DFT results

Compound  Symmetry  Case  Method  Remark  Result
Sc2NbZn  P4/mmm  (110) surface, 8.7 Å film  rVV10  doubtful: it includes the strain energy of another functional's geometry  surface energy per unit area 1.41 J/m2
BaMgAuAg  No. 160  -  r2SCAN+SOC  doubtful: it includes the strain energy of another functional's geometry  E_form -0.49 eV atom⁻¹